Simulation summary

When the v_Al× defect (next to 3 As and 1 P) in Al₃PAs₂ (No. 156) (24-atom simulation cell, with respect to the elemental phases) is calculated with WC (remark: doubtful), the formation energy is 3.93 eV.